Relaxed structures from a DFT study of a regular O atom near the interface of SiO2 on 4H-SiC(1-100)

They can include metastable forms and reference structures, such as a clean host or a free molecule. Learned potentials proposed many of the starting structures, and made any amorphous part.

A reaction's end (C80H5O69Si112, charge +1), relaxed in r2SCAN:
266
Lattice="12.3112 0 0 0 10.0772 0 -0.1149 0.7693 25.09" pbc="T T T"
Si 7.683 5.086 0.118
Si 4.523 5.278 0.184
C 1.468 7.181 0.219
C 4.567 7.208 0.177
H 3.009 10.042 0.18
Si 1.474 5.29 0.304
Si 10.756 5.121 0.361
C 10.76 7.013 0.355
C 6.099 4.603 1.023
Si 6.097 2.702 1.135
Si 3.013 2.797 1.116
C 9.162 4.519 1.132
Si 2.988 7.778 1.142
Si 12.288 2.642 1.154
Si 9.187 2.677 1.224
C -0.005 4.529 1.176
C 3.031 4.688 1.187
Si 9.223 7.769 1.15
Si 12.273 7.756 1.19
C 3.019 9.645 1.205
C 12.219 9.632 1.19
C 6.133 9.696 1.185
C 9.171 9.651 1.176
Si 5.858 7.909 1.269
C 1.521 2.091 2.028
C 4.543 2.132 2.005
Si 1.473 0.203 2.051
Si 7.662 0.2 2.108
Si 10.713 0.181 2.099
Si 4.54 0.252 2.054
C 7.627 2.089 2.067
C 10.738 2.073 2.071
Si 6.105 5.212 2.87
Si 9.173 5.209 2.91
C 3.03 7.148 2.925
C 6.123 7.124 2.888
C 9.185 7.11 2.906
C 12.275 7.103 2.945
Si 12.277 5.201 2.952
Si 3.03 5.256 2.954
Si 1.5 2.712 3.82
Si 4.559 2.724 3.81
Si 7.642 2.712 3.834
Si 10.732 2.705 3.836
C 1.502 4.601 3.844
C 4.579 4.614 3.801
C 7.634 4.604 3.796
C 10.717 4.594 3.812
Si 10.732 7.734 3.83
Si 1.489 7.755 3.841
Si 4.549 7.771 3.832
Si 7.669 7.75 3.82
C 1.483 9.642 3.827
C 4.572 9.656 3.816
C 7.654 9.631 3.851
C 10.72 9.621 3.852
Si 3.023 0.197 4.718
Si 6.111 0.197 4.723
Si 9.194 0.188 4.744
Si 12.263 0.189 4.731
C 3.032 2.09 4.702
C 6.101 2.089 4.692
C 9.188 2.085 4.717
C 12.269 2.086 4.71
Si 1.494 5.23 5.624
Si 4.579 5.23 5.592
Si 7.65 5.23 5.591
Si 10.726 5.227 5.599
C 1.498 7.125 5.614
C 4.582 7.129 5.588
C 7.659 7.123 5.584
C 10.73 7.118 5.6
Si 3.03 2.711 6.482
Si 6.114 2.709 6.47
Si 9.198 2.71 6.499
Si 12.264 2.711 6.491
C 3.043 4.601 6.495
C 6.111 4.598 6.465
C 9.193 4.598 6.48
C 12.257 4.6 6.497
Si 3.039 7.749 6.502
Si 9.199 7.748 6.497
Si 12.264 7.746 6.509
Si 6.126 7.752 6.484
C 3.032 9.636 6.487
C 6.119 9.638 6.485
C 9.201 9.636 6.507
C 12.266 9.634 6.501
C 4.577 2.082 7.331
C 1.484 2.084 7.362
C 7.653 2.084 7.356
C 10.739 2.091 7.399
Si 1.491 10.267 7.388
Si 4.577 10.265 7.367
Si 7.661 10.268 7.383
Si 10.739 10.27 7.407
Si 6.115 5.227 8.242
C 6.137 7.12 8.246
Si 3.046 5.226 8.291
Si 9.2 5.231 8.269
Si 12.253 5.228 8.288
C 3.053 7.12 8.277
C 9.203 7.124 8.269
C 12.263 7.121 8.289
Si 1.478 2.701 9.138
Si 4.585 2.707 9.091
Si 7.656 2.709 9.132
C 7.648 4.597 9.099
C 4.588 9.618 9.128
Si 10.743 2.715 9.196
C 1.482 4.591 9.152
C 4.601 4.596 9.17
C 10.72 4.607 9.212
Si 1.503 7.746 9.163
Si 4.615 7.735 9.153
Si 7.669 7.75 9.161
Si 10.723 7.751 9.193
C 1.492 9.632 9.162
C 7.672 9.635 9.15
C 10.748 9.64 9.182
C 3.043 2.049 9.919
C 6.102 2.071 9.964
C 9.188 2.08 10.026
Si 3.051 10.229 10.02
Si 6.122 10.265 10.006
C -0.023 2.1 10.116
Si -0.031 10.273 10.098
Si 9.209 10.274 10.059
Si 1.481 5.236 10.925
Si 7.644 5.235 10.851
C 1.514 7.128 10.937
C 4.661 7.114 10.934
C 7.677 7.133 10.941
Si 4.645 5.22 10.99
Si 10.716 5.258 11.024
C 10.708 7.151 10.998
Si 3.031 2.699 11.621
Si 6.063 2.675 11.721
C 3.031 4.588 11.749
Si 9.206 2.684 11.802
C 9.121 4.56 11.774
Si 3.106 7.698 11.783
Si -0.034 7.766 11.818
Si 6.17 7.8 11.842
C 3.069 9.569 11.8
C 6.134 9.673 11.77
C 9.217 9.693 11.847
Si -0.019 2.755 11.941
C 6.205 4.549 11.862
C -0.046 4.65 11.929
Si 9.172 7.816 11.884
C -0.022 9.628 11.893
C 4.512 2.088 12.591
C 7.6 2.112 12.637
C 1.609 2.047 12.662
C 10.73 2.087 12.726
Si 1.567 10.219 12.707
Si 4.588 10.275 12.661
Si 7.645 10.324 12.687
Si 10.759 10.291 12.805
O 8.702 4.941 13.146
O 3.281 6.928 13.237
O 12.24 7.106 13.318
Si 7.161 4.445 13.526
Si 2.993 5.334 13.46
O 6.381 7.489 13.468
O 8.973 7.556 13.514
Si 0.085 5.508 13.614
H 10.658 2.48 13.75
O 7.306 2.833 13.889
O 2.125 2.524 13.959
Si 3.771 2.772 14.129
H 4.623 9.817 14.065
O 1.564 5.245 14.198
O 1.737 9.705 14.235
O 7.607 9.71 14.2
O 4.015 4.4 14.324
Si 7.655 8.08 14.348
O 10.828 9.822 14.375
O 11.38 5.081 14.788
O 6.678 5.125 14.871
O 4.224 2.064 15.482
Si 1.773 8.981 15.68
O 2.804 7.72 15.768
O 7.659 7.793 15.94
Si 11.199 9.392 15.9
O 0.247 8.5 15.964
Si 11.353 4.667 16.349
O 11.049 3.076 16.42
Si 6.136 5.154 16.388
O 5.11 6.408 16.437
O 9.969 8.648 16.604
O 11.527 0.591 16.82
Si 4.029 7.525 16.826
O 2.292 10.077 16.773
Si 4.222 2.832 16.908
O 5.513 3.774 16.954
O 2.982 3.862 17.052
O 0.468 4.919 17.117
O 10.143 5.436 17.071
O 4.655 9.033 17.069
Si 8.525 8.315 17.247
O 7.439 5.253 17.291
Si 11.731 2.027 17.446
O 0.974 2.409 17.677
Si 3.618 10.145 17.718
Si 1.563 3.917 17.799
O 4.187 1.573 17.933
Si 8.832 5.508 18.011
O 7.796 9.59 17.992
O 3.362 7.091 18.245
O 8.712 7.114 18.358
O 11.077 2.182 18.911
O 8.957 4.331 19.14
O 3.263 9.583 19.202
O 1.858 4.316 19.338
Si 8.101 10.173 19.503
Si 3.459 8.012 19.572
O 9.688 9.791 19.576
O 7.955 1.749 19.763
O 4.94 7.806 20.181
O 11.901 8.196 20.166
Si 8.625 3.202 20.286
Si 11.347 2.169 20.506
O 2.254 7.565 20.527
O 7.149 9.303 20.551
Si 10.845 9.362 20.615
Si 1.257 4.349 20.832
O 11.655 0.645 20.979
O 0.245 3.104 21.012
O 0.455 5.756 21.006
Si 0.73 7.353 20.993
O 9.958 2.749 21.1
Si 6.221 8.066 21.12
O 7.034 6.669 21.285
O 7.818 4.121 21.392
O 9.944 8.834 21.837
O 2.48 4.168 21.923
Si 7.905 5.576 22.116
O 9.394 6.283 22.268
O 0.634 7.927 22.496
O 5.571 8.329 22.599
Si 9.632 7.753 22.94
O 2.942 8.941 23.112
Si 2.751 4.527 23.471
Si 1.392 8.786 23.612
Si 4.474 8.931 23.602
O 7.416 5.356 23.665
O 8.249 8.145 23.735
O 0.77 10.304 23.683
O 4.936 10.502 23.748
O 4.093 5.456 23.757
O 7.619 0.843 23.884
O 10.476 0.828 23.887
O 1.458 5.429 23.892
H 10.682 5.452 24.048
O 10.817 8.035 24.023
Si 11.97 1.025 24.556
Si 6.146 1.123 24.55
Si 9.056 1.187 24.594
O 2.867 3.284 24.558
O 5.957 2.729 24.748
O -0.113 2.645 24.763
O 9.061 2.807 24.808
C 7.831 7.754 25.038
H 6.767 8.116 25.011

A reaction's end (C80H5O69Si112, charge +1), relaxed in r2SCAN:
266
Lattice="12.3112 0 0 0 10.0772 0 -0.1149 0.7693 25.09" pbc="T T T"
Si 7.605 4.723 0.134
C 4.62 7.192 0.142
Si 4.519 5.278 0.151
C 1.502 7.19 0.228
C 7.798 7.336 0.189
H 3.05 10.038 0.173
Si 10.769 5.156 0.326
Si 1.489 5.301 0.303
C 10.743 7.053 0.368
H 7.932 6.288 0.569
C 6.054 4.529 1.04
Si 3.027 2.79 1.119
C 9.172 4.508 1.104
Si 3.062 7.767 1.126
Si 6.133 7.821 1.067
Si 6.07 2.636 1.171
Si 0.003 2.666 1.156
C -0.006 4.551 1.166
C 3.043 4.684 1.179
Si 12.301 7.771 1.179
Si 9.287 7.87 1.226
C 3.053 9.634 1.195
C 12.249 9.65 1.189
C 6.166 9.684 1.174
C 9.228 9.725 1.2
Si 9.22 2.657 1.254
Si 1.512 0.203 2.044
Si 4.585 0.206 2.04
C 1.537 2.097 2.03
C 4.535 2.096 2.021
Si 7.674 0.202 2.108
Si 10.762 0.214 2.116
C 7.641 2.092 2.078
C 10.775 2.096 2.086
C 6.158 7.121 2.838
Si 6.121 5.221 2.879
Si 9.183 5.226 2.915
Si 12.291 5.214 2.946
Si 3.051 5.259 2.945
C 3.061 7.146 2.912
C 9.212 7.126 2.93
C 12.293 7.114 2.936
Si 1.521 2.716 3.821
Si 4.572 2.717 3.814
Si 7.659 2.713 3.844
Si 10.754 2.718 3.849
C 1.517 4.606 3.836
C 4.595 4.607 3.797
C 7.653 4.604 3.793
C 10.73 4.606 3.805
Si 7.669 7.745 3.814
Si 10.762 7.743 3.842
Si 1.521 7.757 3.827
Si 4.605 7.757 3.789
C 1.508 9.645 3.821
C 4.601 9.644 3.81
C 7.676 9.631 3.85
C 10.748 9.632 3.858
Si -0.02 0.194 4.733
Si 3.053 0.191 4.709
Si 6.129 0.193 4.718
Si 9.213 0.19 4.743
C -0.021 2.093 4.714
C 3.048 2.088 4.705
C 6.118 2.088 4.693
C 9.209 2.089 4.718
Si 1.51 5.235 5.618
Si 4.594 5.234 5.586
Si 7.664 5.235 5.592
Si 10.74 5.236 5.6
C 1.516 7.129 5.604
C 4.604 7.129 5.569
C 7.673 7.126 5.584
C 10.75 7.125 5.606
Si -0.03 2.716 6.494
Si 3.046 2.713 6.481
Si 6.128 2.711 6.47
Si 9.213 2.713 6.501
C 3.057 4.603 6.491
C 6.125 4.599 6.462
C 9.208 4.603 6.479
C 12.271 4.605 6.494
Si 3.062 7.749 6.487
Si -0.025 7.751 6.508
Si 6.137 7.752 6.478
Si 9.212 7.752 6.495
C -0.025 9.638 6.501
C 3.051 9.638 6.482
C 6.136 9.639 6.483
C 9.217 9.64 6.506
C 4.592 2.084 7.331
C 1.501 2.087 7.363
C 7.668 2.087 7.357
C 10.754 2.096 7.399
Si 1.511 10.27 7.385
Si 4.593 10.266 7.363
Si 7.675 10.271 7.38
Si 10.755 10.274 7.404
Si 6.126 5.231 8.239
C 6.148 7.123 8.242
Si 3.058 5.23 8.286
Si 9.211 5.235 8.269
Si 12.265 5.233 8.287
C -0.034 7.126 8.287
C 3.065 7.124 8.268
C 9.214 7.128 8.266
Si 1.49 2.704 9.137
Si 4.596 2.711 9.089
Si 7.666 2.714 9.132
C 1.493 4.595 9.149
C 7.659 4.601 9.099
Si 4.625 7.738 9.147
C 4.599 9.622 9.125
C 7.683 9.64 9.148
Si 10.754 2.72 9.195
C 4.611 4.6 9.167
C 10.73 4.612 9.211
Si 1.517 7.75 9.159
Si 7.678 7.755 9.156
Si 10.734 7.755 9.189
C 1.505 9.636 9.159
C 10.759 9.644 9.178
C 3.056 2.053 9.919
C 6.112 2.076 9.965
C 9.199 2.086 10.027
Si 3.064 10.233 10.017
Si 6.131 10.269 10.003
C -0.013 2.104 10.113
Si -0.02 10.277 10.092
Si 9.219 10.28 10.055
Si 1.487 5.241 10.923
Si 7.649 5.24 10.852
C 1.522 7.131 10.934
C 4.667 7.118 10.929
C 7.684 7.138 10.937
Si 4.651 5.225 10.987
Si 10.721 5.264 11.025
C 10.715 7.156 10.994
Si 3.039 2.704 11.62
Si 6.069 2.68 11.723
C 3.037 4.592 11.748
Si 9.212 2.691 11.804
C 9.124 4.567 11.78
Si 3.113 7.702 11.781
Si -0.027 7.769 11.815
Si 6.176 7.805 11.833
C 3.077 9.573 11.798
C 6.14 9.679 11.768
C 9.223 9.698 11.842
Si -0.013 2.76 11.935
C 6.209 4.554 11.861
C -0.041 4.654 11.928
Si 9.179 7.822 11.878
C -0.017 9.632 11.885
C 4.517 2.092 12.598
C 7.606 2.119 12.639
C 1.613 2.053 12.654
C 10.737 2.092 12.723
Si 1.57 10.226 12.693
Si 4.594 10.279 12.661
Si 7.65 10.33 12.683
Si 10.763 10.296 12.796
O 8.698 4.948 13.152
O 3.288 6.929 13.233
O 12.24 7.109 13.316
Si 7.155 4.452 13.53
Si 2.994 5.338 13.459
O 6.383 7.489 13.459
O 8.977 7.56 13.508
Si 0.084 5.51 13.615
H 10.669 2.481 13.749
O 7.308 2.839 13.891
O 2.122 2.526 13.954
Si 3.766 2.775 14.134
H 4.628 9.819 14.065
O 1.565 5.252 14.198
O 1.721 9.717 14.222
O 7.61 9.714 14.195
O 4.007 4.403 14.331
Si 7.655 8.083 14.335
O 10.821 9.824 14.365
O 11.378 5.077 14.789
O 6.647 5.127 14.872
O 4.196 2.071 15.497
O 2.793 7.739 15.737
Si 1.756 8.995 15.664
O 7.648 7.792 15.927
Si 11.186 9.402 15.891
O 0.233 8.509 15.959
Si 11.329 4.678 16.355
Si 6.102 5.157 16.39
O 11.01 3.093 16.455
O 5.069 6.407 16.468
O 9.953 8.663 16.598
O 11.513 0.607 16.802
Si 3.979 7.523 16.834
O 2.272 10.095 16.752
Si 4.192 2.834 16.926
O 5.484 3.778 16.965
O 2.953 3.861 17.094
O 0.443 4.931 17.124
O 10.117 5.461 17.064
O 4.615 9.021 17.112
Si 8.504 8.337 17.228
O 7.41 5.264 17.286
Si 11.695 2.029 17.464
O 0.932 2.424 17.711
Si 3.575 10.149 17.727
Si 1.526 3.93 17.825
O 4.162 1.57 17.947
O 7.766 9.627 17.938
Si 8.802 5.532 18
O 3.228 7.097 18.215
O 8.677 7.139 18.347
O 11.029 2.132 18.93
O 8.921 4.358 19.138
O 3.161 9.591 19.198
O 1.789 4.342 19.367
Si 8.01 10.197 19.465
Si 3.306 8.01 19.55
O 9.582 9.783 19.604
O 7.887 1.779 19.747
O 4.789 7.767 20.146
Si 8.572 3.227 20.274
O 11.666 8.137 20.359
O 7.002 9.315 20.448
Si 11.279 2.147 20.528
O 2.066 7.597 20.478
Si 10.657 9.369 20.729
Si 1.193 4.331 20.864
O 0.195 3.068 21.022
Si 6.093 8.074 21.035
O 11.528 10.704 21.047
O 9.896 2.77 21.097
O 0.373 5.724 21.082
Si 0.594 7.332 21.074
O 6.922 6.676 21.213
O 7.78 4.164 21.391
O 2.432 4.135 21.933
O 9.643 8.984 21.933
Si 7.802 5.633 22.078
O 9.22 6.424 22.347
O 5.504 8.343 22.516
O 0.603 7.899 22.582
Si 9.365 7.894 23.05
O 2.941 8.963 23.102
Si 2.74 4.502 23.473
O 7.297 5.406 23.648
Si 1.409 8.797 23.631
Si 4.479 8.927 23.593
O 4.093 5.42 23.735
O 0.779 10.315 23.682
O 4.976 10.491 23.739
O 7.66 0.88 23.883
O 10.504 0.888 23.889
O 1.461 5.422 23.9
O 7.958 8.176 23.896
H 10.707 5.527 24.001
O 10.617 8.159 24.046
Si 6.175 1.113 24.558
Si 11.999 1.052 24.56
Si 9.088 1.227 24.599
O 2.868 3.264 24.563
O -0.088 2.672 24.765
O 5.972 2.727 24.753
O 9.075 2.852 24.813

A reaction's end (C80H5O69Si112, charge +1), relaxed in HSE06:
266
Lattice="12.3112 0 0 0 10.0772 0 -0.1149 0.7693 25.09" pbc="T T T"
Si 7.682 5.086 0.131
Si 4.52 5.276 0.199
C 1.467 7.179 0.235
C 4.57 7.207 0.19
H 3.01 10.037 0.194
Si 1.472 5.288 0.321
Si 10.753 5.12 0.38
C 10.758 7.012 0.362
C 6.097 4.601 1.034
Si 3.012 2.797 1.128
C 9.159 4.516 1.147
Si 12.287 2.637 1.169
Si 6.096 2.699 1.15
Si 9.186 2.674 1.241
C -0.007 4.524 1.19
C 3.029 4.687 1.2
Si 2.989 7.773 1.155
Si 9.22 7.763 1.164
Si 12.27 7.751 1.203
C 3.019 9.64 1.218
C 9.169 9.647 1.194
C 12.219 9.628 1.208
C 6.134 9.693 1.201
Si 5.855 7.908 1.287
C 1.521 2.087 2.038
C 4.54 2.13 2.014
Si 1.473 0.198 2.063
Si 4.539 0.249 2.066
Si 7.662 0.198 2.122
Si 10.712 0.178 2.112
C 7.625 2.086 2.079
C 10.737 2.068 2.083
Si 6.104 5.208 2.878
Si 9.171 5.205 2.92
C 3.03 7.144 2.935
C 6.124 7.119 2.9
C 9.185 7.105 2.917
Si 12.275 5.197 2.961
Si 3.029 5.253 2.965
C 12.274 7.098 2.955
Si 1.5 2.708 3.826
Si 4.558 2.721 3.816
Si 7.641 2.709 3.842
Si 10.731 2.702 3.844
C 4.578 4.61 3.807
C 7.632 4.601 3.803
C 10.716 4.59 3.819
Si 7.669 7.746 3.829
Si 10.731 7.729 3.837
Si 1.488 7.75 3.849
Si 4.548 7.767 3.841
C 1.482 9.638 3.835
C 4.572 9.652 3.824
C 1.502 4.597 3.852
C 7.654 9.627 3.861
C 10.719 9.617 3.862
Si 3.022 0.193 4.722
Si 6.11 0.194 4.727
Si 9.194 0.185 4.75
Si 12.263 0.185 4.736
C 3.031 2.086 4.705
C 6.1 2.086 4.694
C 9.188 2.081 4.72
C 12.269 2.082 4.713
Si 1.493 5.227 5.629
Si 4.578 5.227 5.595
Si 7.649 5.227 5.595
Si 10.725 5.224 5.602
C 1.498 7.121 5.619
C 4.581 7.125 5.593
C 7.658 7.119 5.589
C 10.729 7.114 5.605
Si 3.029 2.707 6.481
Si 6.113 2.706 6.468
Si 9.198 2.706 6.499
Si 12.263 2.707 6.49
C 3.042 4.598 6.496
C 6.11 4.594 6.465
C 9.193 4.595 6.48
C 12.256 4.596 6.498
Si 3.038 7.745 6.504
Si 6.126 7.749 6.485
Si 9.198 7.744 6.499
Si 12.263 7.742 6.51
C 3.031 9.633 6.489
C 6.119 9.634 6.486
C 9.201 9.632 6.509
C 12.266 9.63 6.502
C 4.576 2.078 7.325
C 1.483 2.08 7.357
C 7.653 2.08 7.351
C 10.738 2.088 7.396
Si 1.49 10.263 7.386
Si 4.576 10.262 7.364
Si 7.661 10.265 7.38
Si 10.739 10.267 7.406
Si 6.114 5.224 8.238
C 6.137 7.116 8.243
Si 3.044 5.222 8.288
Si 9.2 5.227 8.265
Si 12.251 5.225 8.286
C 3.051 7.116 8.276
C 9.202 7.12 8.267
C 12.262 7.117 8.287
Si 1.476 2.696 9.13
Si 4.583 2.704 9.082
Si 7.655 2.707 9.123
C 1.48 4.587 9.145
C 7.648 4.594 9.09
Si 4.614 7.731 9.148
C 4.587 9.614 9.121
C 7.673 9.632 9.143
Si 10.744 2.712 9.189
C 4.6 4.593 9.163
C 10.719 4.603 9.207
Si 1.502 7.742 9.158
Si 7.668 7.748 9.155
Si 10.722 7.747 9.188
C 1.49 9.628 9.157
C 10.749 9.636 9.178
C 3.042 2.044 9.905
C 6.101 2.067 9.949
C 9.188 2.077 10.014
Si 3.051 10.225 10.011
Si 6.121 10.263 9.993
Si 9.21 10.273 10.049
C -0.023 2.096 10.107
Si -0.031 10.269 10.092
Si 7.644 5.232 10.839
Si 1.476 5.233 10.915
C 1.512 7.123 10.929
C 4.662 7.111 10.926
C 7.676 7.131 10.931
Si 4.644 5.217 10.978
Si 10.712 5.254 11.017
C 10.705 7.148 10.989
Si 3.029 2.696 11.605
Si 6.063 2.672 11.703
C 3.029 4.584 11.732
Si 9.206 2.681 11.787
C 6.204 4.545 11.842
C 9.116 4.56 11.772
Si 3.106 7.693 11.77
Si -0.036 7.76 11.807
Si 6.172 7.803 11.83
C 3.07 9.565 11.788
C 6.135 9.676 11.754
C 9.218 9.694 11.835
Si -0.017 2.748 11.927
C -0.05 4.645 11.919
Si 9.169 7.818 11.87
C -0.021 9.624 11.886
C 4.511 2.089 12.573
C 7.599 2.117 12.624
Si 4.588 10.278 12.643
C 1.613 2.046 12.653
C 10.73 2.084 12.71
Si 1.571 10.216 12.696
Si 7.645 10.329 12.666
Si 10.76 10.289 12.795
O 8.694 4.939 13.122
O 3.279 6.921 13.219
O 12.232 7.099 13.302
Si 2.987 5.331 13.438
Si 7.156 4.441 13.501
O 6.385 7.505 13.455
O 8.969 7.563 13.497
Si 0.081 5.505 13.604
H 10.659 2.477 13.733
O 2.125 2.525 13.93
O 7.311 2.831 13.859
H 4.63 9.827 14.047
Si 3.766 2.777 14.11
O 1.562 5.245 14.176
O 1.753 9.704 14.223
O 7.608 9.723 14.179
O 4.003 4.4 14.304
Si 7.658 8.097 14.329
O 10.831 9.825 14.366
O 6.64 5.12 14.83
O 11.394 5.087 14.796
O 4.222 2.08 15.465
Si 1.788 8.989 15.672
O 2.814 7.725 15.765
O 7.672 7.82 15.921
Si 11.206 9.404 15.89
O 0.259 8.522 15.957
O 11.066 3.087 16.424
Si 11.379 4.673 16.356
Si 6.144 5.152 16.361
O 5.123 6.407 16.445
O 9.98 8.663 16.605
O 11.531 0.608 16.8
Si 4.039 7.524 16.823
O 2.317 10.079 16.761
Si 4.24 2.832 16.897
O 5.526 3.779 16.943
O 2.999 3.849 17.074
O 0.496 4.915 17.118
O 10.184 5.44 17.101
O 4.671 9.027 17.057
O 7.483 5.239 17.208
Si 8.533 8.326 17.234
Si 11.739 2.032 17.444
O 0.979 2.41 17.684
Si 3.644 10.143 17.701
Si 1.577 3.91 17.811
O 4.225 1.565 17.908
Si 8.839 5.506 17.987
O 7.809 9.594 17.994
O 3.37 7.102 18.241
O 8.699 7.109 18.328
O 11.084 2.174 18.908
O 8.918 4.334 19.122
O 3.29 9.594 19.188
O 1.863 4.31 19.35
Si 8.091 10.177 19.509
Si 3.463 8.025 19.565
O 9.671 9.791 19.607
O 7.942 1.754 19.767
O 4.932 7.801 20.189
O 11.895 8.215 20.194
Si 8.607 3.214 20.277
Si 11.338 2.183 20.503
O 2.245 7.604 20.511
O 7.129 9.309 20.545
Si 10.833 9.375 20.642
Si 1.257 4.357 20.84
O 11.634 0.664 20.994
O 0.23 3.124 21.01
O 0.473 5.774 21.001
Si 0.734 7.372 21
O 9.948 2.773 21.078
Si 6.209 8.074 21.126
O 7.026 6.682 21.305
O 7.812 4.138 21.388
O 2.467 4.17 21.942
O 9.945 8.838 21.866
Si 7.897 5.584 22.127
O 9.385 6.289 22.282
O 0.652 7.926 22.509
O 5.556 8.345 22.599
Si 9.627 7.753 22.961
O 2.94 8.957 23.142
Si 2.746 4.529 23.488
Si 1.392 8.788 23.631
Si 4.474 8.94 23.618
O 7.417 5.359 23.676
O 0.76 10.299 23.703
O 4.086 5.457 23.774
O 8.251 8.143 23.764
O 4.942 10.503 23.769
O 7.621 0.847 23.907
O 10.474 0.828 23.915
O 1.455 5.428 23.913
O 10.81 8.021 24.045
H 10.671 5.456 24.065
Si 11.967 1.022 24.577
Si 6.15 1.124 24.57
Si 9.056 1.188 24.618
O 2.865 3.288 24.573
O -0.114 2.638 24.782
O 5.958 2.726 24.766
O 9.062 2.805 24.828
H 6.763 8.102 25.015
C 7.825 7.752 25.052
